Task: estimate the r²SCAN result for Sr2MgIn3 (space group #8).
Answer: C46 7.2 GPa